{"compound": "cubic Be1 Cr4 S8 Zn1", "space_group": "F-43m", "method": "DFT-r2SCAN", "electron density-of-states effective mass [m₀]": 1.2, "conduction-band effective DOS at 300 K [per cm³]": 3.4e+19, "spacing of the two lowest conduction bands in the spin channel of the CBM [eV]": 0.02, "effective mass of holes [m₀]": 1.5, "density-of-states mass md* for holes [m₀]": 2.6, "NV (300 K) [per cm³]": 1.1e+20}
{"compound": "trigonal B1 Br1 O3 Sr2", "space_group": "P-3m1", "method": "DFT-r2SCAN", "electron density-of-states effective mass [m₀]": 0.50, "conduction-band effective DOS at 300 K [per cm³]": 8.8e+18, "E_CB2 − E_CB1 [eV]": 1.52, "effective mass of holes [m₀]": 1.6, "density-of-states mass md* for holes [m₀]": 2.6, "NV (300 K) [per cm³]": 1.1e+20}
{"compound": "Li4Nb3V3Sb2O16", "space_group": "Cm", "method": "r²SCAN+U", "electron density-of-states effective mass [m₀]": 4.5, "conduction-band effective DOS at 300 K [per cm³]": 2.4e+20, "spacing of the two lowest conduction bands in the spin channel of the CBM [eV]": 0.06, "separation between the spin-up and spin-down conduction band minima [eV]": 0.05, "effective mass of holes [m₀]": 9.6, "density-of-states mass md* for holes [m₀]": 12}
{"compound": "tetragonal Br4 Cu2 Fe1", "space_group": "I-42m", "method": "r²SCAN+U+rVV10", "electron density-of-states effective mass [m₀]": 12, "conduction-band effective DOS at 300 K [per cm³]": 1e+21, "spacing of the two lowest conduction bands in the spin channel of the CBM [eV]": 0.11, "separation between the spin-up and spin-down conduction band minima [eV]": 0.37, "effective mass of holes [m₀]": 4.9, "density-of-states mass md* for holes [m₀]": 5.1}
{"compound": "BaSnF6", "space_group": "Fm-3m", "method": "DFT-r2SCAN", "electron density-of-states effective mass [m₀]": 0.73, "conduction-band effective DOS at 300 K [per cm³]": 1.6e+19, "E_CB2 − E_CB1 [eV]": 3.01, "effective mass of holes [m₀]": 14, "density-of-states mass md* for holes [m₀]": 36, "NV (300 K) [per cm³]": 5.3e+21}
{"compound": "monoclinic Bi1 P2 S7 Tl2", "space_group": "C2/c", "method": "r²SCAN+rVV10", "electron density-of-states effective mass [m₀]": 2.1, "conduction-band effective DOS at 300 K [per cm³]": 7.6e+19, "E_CB2 − E_CB1 [eV]": 0.00, "effective mass of holes [m₀]": 2.9, "density-of-states mass md* for holes [m₀]": 5.1, "NV (300 K) [per cm³]": 2.9e+20}
{"compound": "C5H7N3O2", "space_group": "P-1", "method": "r²SCAN+rVV10", "electron density-of-states effective mass [m₀]": 3.8, "conduction-band effective DOS at 300 K [per cm³]": 1.9e+20, "E_CB2 − E_CB1 [eV]": 0.35, "effective mass of holes [m₀]": 4.2, "density-of-states mass md* for holes [m₀]": 5.9, "NV (300 K) [per cm³]": 3.6e+20}
{"compound": "tetragonal Ag1 Ga1 Sn1 Te4", "space_group": "I-4", "method": "r²SCAN+rVV10", "electron density-of-states effective mass [m₀]": 0.40, "conduction-band effective DOS at 300 K [per cm³]": 6.4e+18, "E_CB2 − E_CB1 [eV]": 0.65, "effective mass of holes [m₀]": 0.45, "density-of-states mass md* for holes [m₀]": 0.99, "NV (300 K) [per cm³]": 2.5e+19}
{"compound": "InAsS4", "space_group": "I-4", "method": "r²SCAN+rVV10", "electron density-of-states effective mass [m₀]": 0.86, "conduction-band effective DOS at 300 K [per cm³]": 2e+19, "E_CB2 − E_CB1 [eV]": 1.28, "effective mass of holes [m₀]": 1.2, "density-of-states mass md* for holes [m₀]": 1.8, "NV (300 K) [per cm³]": 6.2e+19}
{"compound": "triclinic C6H4AgN3O3", "space_group": "P-1", "method": "r²SCAN+rVV10", "electron density-of-states effective mass [m₀]": 4.3, "conduction-band effective DOS at 300 K [per cm³]": 2.2e+20, "E_CB2 − E_CB1 [eV]": 0.03, "effective mass of holes [m₀]": 6.9, "density-of-states mass md* for holes [m₀]": 7.9, "NV (300 K) [per cm³]": 5.5e+20}
{"compound": "monoclinic Ni1 O6 Pd1 Y2", "space_group": "P21/c", "method": "r²SCAN+U", "electron density-of-states effective mass [m₀]": 10, "conduction-band effective DOS at 300 K [per cm³]": 8e+20, "spacing of the two lowest conduction bands in the spin channel of the CBM [eV]": 0.00, "effective mass of holes [m₀]": 2.6, "density-of-states mass md* for holes [m₀]": 2.4, "NV (300 K) [per cm³]": 9.6e+19}
{"compound": "trigonal F6 Rh1 Ru1", "space_group": "P312", "method": "DFT-r2SCAN", "electron density-of-states effective mass [m₀]": 17, "conduction-band effective DOS at 300 K [per cm³]": 1.8e+21, "spacing of the two lowest conduction bands in the spin channel of the CBM [eV]": 0.04, "effective mass of holes [m₀]": 5.8, "density-of-states mass md* for holes [m₀]": 11, "NV (300 K) [per cm³]": 9.3e+20}
{"compound": "rhombohedral O12 P3 Rb1 Ti2", "space_group": "R-3c", "method": "DFT-r2SCAN", "electron density-of-states effective mass [m₀]": 13, "conduction-band effective DOS at 300 K [per cm³]": 1.1e+21, "E_CB2 − E_CB1 [eV]": 0.00, "effective mass of holes [m₀]": 3.2, "density-of-states mass md* for holes [m₀]": 3.0, "NV (300 K) [per cm³]": 1.3e+20}
{"compound": "Ag2TiTe3O12", "space_group": "C2/m", "method": "DFT-r2SCAN", "electron density-of-states effective mass [m₀]": 0.48, "conduction-band effective DOS at 300 K [per cm³]": 8.5e+18, "E_CB2 − E_CB1 [eV]": 1.33, "effective mass of holes [m₀]": 2.0, "density-of-states mass md* for holes [m₀]": 3.3, "NV (300 K) [per cm³]": 1.5e+20}
{"compound": "LiGdCu2F8", "space_group": "I222", "method": "DFT-r2SCAN", "electron density-of-states effective mass [m₀]": 7.9, "conduction-band effective DOS at 300 K [per cm³]": 5.5e+20, "spacing of the two lowest conduction bands in the spin channel of the CBM [eV]": 0.01, "separation between the spin-up and spin-down conduction band minima [eV]": 2.71, "effective mass of holes [m₀]": 21, "density-of-states mass md* for holes [m₀]": 9.7}
{"compound": "CeCl3F", "space_group": "C2/m", "method": "r²SCAN+rVV10", "electron density-of-states effective mass [m₀]": 33, "conduction-band effective DOS at 300 K [per cm³]": 4.7e+21, "E_CB2 − E_CB1 [eV]": 0.01, "effective mass of holes [m₀]": 2.2, "density-of-states mass md* for holes [m₀]": 2.7, "NV (300 K) [per cm³]": 1.1e+20}